Formula	Symmetry	Method	Volume [Å³ per atom]
CdHgTe2	P-4m2	DFT (r2SCAN)	35.3